Calculated properties

Task: estimate the HSE06 result for a neutral vacant P site (Va_P) in KBPO4F (Cc) (48-site supercell).
Answer: theoretical maximum gap around the Fermi energy 3.520 eV, theoretical highest occupied to lowest unoccupied eigenvalue gap 2.481 eV, net spin magnetic moment per cell 1 Bohr magnetons and largest local magnetic moment (spin contribution) 0.645 Bohr magnetons

Q: What does PBEsol give for TiPtGe2 (Pmc21)?
A: The density of electronic states g(E) within roughly 0.2 eV on either side of the Fermi level is 0.573 states/eV per atom.